| formula | case | theory | remark | electron affinity [eV] |
|---|---|---|---|---|
| ordered GeTe₀.₇₅S₀.₂₅ | two-dimensional crystal, isotropic in-plane strain of +0.8% | MS2 | - | 3.5 |
| GeSb₂SeTe₃ | two-dimensional crystal, isotropic in-plane strain of +1.5% | r2SCAN meta-GGA | doubtful | 5.0 |
| ordered AlSe₀.₅S₀.₅ | two-dimensional crystal | r2SCAN meta-GGA | - | 3.9 |
| Sb₂SeTe₂ | two-dimensional crystal, isotropic in-plane strain of +0.5% | WC | doubtful | 4.2 |
| InSb₃Se₃Te₃ | two-dimensional crystal | r2SCAN meta-GGA | doubtful | 4.8 |
| BiSbS₃ | two-dimensional crystal | HSE06@PBE | - | 4.9 |
| ZrPtS₂Se₂ | two-dimensional crystal, isotropic in-plane strain of +1.6% | DFT (PBEsol) | doubtful | 5.2 |
| GeTaVS₆ | two-dimensional crystal, in-plane uniaxial ε = +6%, ⊥ shortest lattice translation | DFT (PBEsol) | - | 5.5 |
| SnBi₂Te₄ | two-dimensional crystal | rev-vdW-DF2 | - | 4.4 |
| ordered Sn₀.₅Ge₀.₅Sb₂Te₄ | two-dimensional crystal, in-plane uniaxial ε = -1.6%, ⊥ shortest lattice translation | PBE+D3(BJ) | doubtful | 4.6 |
| ordered HfS₀.₇₅Te₀.₇₅Se₀.₅ | two-dimensional crystal | LAK | - | 4.8 |
| BiSb₃SeTe₅ | two-dimensional crystal | HSEsol | doubtful | 4.3 |
| MnZnPCl | sheet | DFT (PBE) | not the ground state; doubtful | 4.6 |
| Hf2Se3S | sheet, -1.6% uniaxial strain along a shortest lattice vector | DFT (PBEsol) | - | 5.1 |
| MoSe2 | sheet | DFT (PBE) | - | 4.0 |
| silver iodide (AgI) | two-dimensional crystal | r2SCAN+D3(BJ) | - | 3.3 |